DFT results

When cobalt replacing aluminum (Co_Al) in ordered In0.125Al0.875N [Cm] (ordered alloy, Wyckoff position 4b, coordinated by 4 N at an average distance of 1.89 Å) is calculated with DD-RSH-CAM (remark: this method missed its lab check on levels), the emission width at 300 K (electron capture at charge 0) is 0.62 eV.

When the coherent twin boundary through the cations on (111) in PbS [Fm-3m] (repeated every 31 Å) is calculated with TASK on r²SCAN geometries (remark: not checked against measurements; a shift away from the gap comes only from the repetition), the computed band gap narrowing is 0.011 eV, the valence band edge relative to the perfect crystal's is -0.044 eV and the conduction band edge relative to the perfect crystal's is -0.054 eV.

When a hydrogen interstitial defect (H_i) in indium gallium zinc oxide [R3m] (ordered structure, charge state +1, phonon-carrier scattering neglected, directionally averaged) is calculated with PBEsol (partly with r²SCAN force constants) + T-matrix and Boltzmann transport (remark: the same calculation in r2SCAN missed its lab check on dopants that give free carriers; the defect's scattering is probably a little low; the real, disordered material conducts heat much less well; rough, as an atom is too loosely held to be harmonic), the lattice thermal conductivity at 300 K (1e17 defects/cm³) is 23.2 W/(m K), the lattice thermal conductivity at 300 K (1e18 defects/cm³) is 23.1 W/(m K), the lattice thermal conductivity at 300 K (1e19 defects/cm³) is 21.9 W/(m K), the lattice thermal conductivity at 300 K (1e20 defects/cm³) is 16.8 W/(m K) and the lattice thermal conductivity at 300 K (1e21 defects/cm³) is 8.83 W/(m K).

We ran PBEsol + Landauer transport on the Σ9 (110) twist grain boundary in bcc W (remark: the same calculation in r2SCAN missed its lab check) and found that its specific resistance is 1.75 fΩ m², its mean electron reflection probability is 60.8 % and its Landauer conductance per area is 0.3467 ×10¹⁵ S/m².

We ran rev-vdW-DF2//r²SCAN+rVV10 on the reaction MoOCl4* + H2 → MoHCl4(OH)* on MoCl5 → MoCl4* + Cl* product state on amorphous Ta2O5 with 4.7 OH/nm² (relaxed, with one surface O detached and bound to Mo) (1.27 nm² supercell) (remark: not checked against measurements; a higher saddle may lie on the way; one patch of a glass that a learned potential made; the precursor's own reaction is doubtful; the reference surface relaxed to a lower form; the slab has a lower form) and found that its activation barrier (from the adsorbed state) is 1.86 eV and its transition-state energy (relative to the separated reactants) is 1.78 eV.

We ran rev-vdW-DF2//r²SCAN+rVV10 on the etch step H2O2(g) → H2O (near the surface, with no covalent bond to it) + O (on its neighbour Si and the site's own Si), with the surface's Si-Si (the named bond) parted (the first reaction of H2O2 near the Si-Si back bond of (*Si)3SiH) on Si(111) with one H bonded to every outermost Si atom (1.15 nm² surface cell) (remark: r2SCAN+rVV10 missed its lab check on barriers; a structure isn't fully relaxed; another bond may react more easily) and found that its activation barrier (from the adsorbed state) is 0.80 eV, its transition-state energy (relative to the separated reactants) is 0.63 eV, its reverse barrier is 4.91 eV and its overall barrier (largest rise from any state to a later one) is 0.80 eV.

We ran r²SCAN+rVV10 on the reaction N-InMe2* + NH3 → N-InMe(NH2)* + CH4 (co-reactant's ligand exchange; following N-H* + InMe3 → N-InMe2* + CH4; the grafted In is bonded to one N and two NH2 of the surface) on (0001) surface of β-Si3N4 covered by 6.0 NH2 and 6.0 NH per nm² (1.50 nm² surface cell) (remark: this method missed its lab check on barriers) and found that its activation barrier (from the adsorbed state) is 1.29 eV, its transition-state energy (relative to the separated reactants) is 0.89 eV and its reverse barrier (from the adsorbed products) is 1.63 eV.

When an O atom (of a hydroxyl; neighbours In at 2.18 Å (which has 5 O), In at 2.25 Å (5 O), In at 2.29 Å (6 O); H at 1.007 Å; 1.01 Å from the defect) at interstitial H (charge +1; as a hydroxyl; nearest metals In at 2.5 Å, In at 2.7 Å, In at 2.7 Å, Ga at 2.8 Å and Ga at 2.9 Å) in amorphous indium gallium oxide with an atomic In:Ga ratio of 3:1 is calculated with LAK on r²SCAN geometries (remark: such values missed their lab check; a learned potential made the glass; includes a lasting rearrangement of the glass), the quadrupole coupling C_Q of ¹⁷O is -4.69 MHz and the field-gradient asymmetry η is 0.49.

We ran harmonic transition-state theory on optB88-vdW//rev-vdW-DF2 on the reaction SiN(CH3)2* → N(CH3)2* + Si* on Si-terminated hexagonal MoSi2(10-11) (remark: the same calculation in rev-vdW-DF2 missed its lab check on barriers) and found that its log10 of the forward rate constant in s⁻¹ (200 °C) is 3.3, its log10 of the forward rate constant in s⁻¹ (300 °C) is 4.9, its log10 of the forward rate constant in s⁻¹ (400 °C) is 5.9 and its log10 of the backward rate constant in s⁻¹ (300 °C, per site at unit coverages) is 6.2.

When CH3N(CH2)CH2CH2N(CH3)CH3* on Co/Si-terminated CoSi(100) is calculated with rev-vdW-DF2, the shortest bond from adsorbate C to surface Si is 1.95 Å, the shortest bond from adsorbate N to surface Co is 2.08 Å, the longest C-N bond length within the adsorbate is 1.51 Å and the C-C bond length within the adsorbate is 1.54 Å.

We ran a collision-limit estimate on ωB97M(2)//PBE0-D3(BJ) on the gas-phase reaction HfF(OH)3 → Hf(OH)3 + F (remark: not checked against measurements) and found that its log10 of an upper bound on the high-pressure rate constant in s⁻¹ (200 °C) is -56.1, its log10 of an upper bound on the high-pressure rate constant in s⁻¹ (300 °C) is -43.5 and its log10 of an upper bound on the high-pressure rate constant in s⁻¹ (400 °C) is -34.6.

We ran DFT (LDA) on rock-salt MgO with 5 Be for Mg in 16 formula units (lowest arrangement found, stress-free, space group P1, pseudocubic axes a ≤ b ≤ c) (remark: the same calculation in r2SCAN+rVV10 missed its lab check; the rock-salt cell is probably only metastable) and found that its soft-mode frequency along a is 416 cm-1, its soft-mode frequency along b is 392 cm-1, its soft-mode frequency along c is 287 cm-1, its soft-mode share of the ionic permittivity along a is 0.13, its soft-mode share of the ionic permittivity along b is 0.12 and its soft-mode share of the ionic permittivity along c is 0.09.

When anatase TiO2(101) following replacement of oxygen by chlorine on the bare surface, 5.2 O/nm² removed and 2 Cl added per O (1.16 nm² surface cell) is calculated with RPBE//r²SCAN+rVV10, the shift of the vacuum level from the unmodified surface (against the potential deep in the slab) is 1.43 eV.

When an O atom (bonded to 2 In, 1 Ga and 1 Zn at 1.96 to 2.32 Å) in amorphous phase of In-Ga-Zn-O with 4:2:3 cation stoichiometry (quenched, defect-free, sample ID 5) is calculated with DFT-r2SCAN (remark: such values missed their lab check; a learned potential made the glass), the quadrupole coupling C_Q of ¹⁷O is 2.96 MHz and the field-gradient asymmetry η is 0.57.

When a substrate-free HfO2 film with a thickness of 6 cation layers, cut parallel to the (100) plane of the polar Pca21 crystal (polar axis along c, 2 HF adsorbed on each surface per 25 Å² cell) is calculated with HSE06 on r²SCAN+rVV10 geometries (remark: not checked against measurements; sensitive to the arrangement of H), the magnitude of the difference between its faces' vacuum levels is 0.00 eV and the change in ionisation energy from the bare film (from the bulk band edge, mean of both faces) is -0.39 eV.

We ran rev-vdW-DF2//r²SCAN+rVV10 on the reaction InBr* + 2 F* → In vacancy + InF2Br(g) at a top In atom (originally bonded to 6 F) on (01-12)-oriented InF3 surface (1.17 nm² surface cell) (remark: not checked against measurements) and found that its desorption energy of the etch product is 3.98 eV.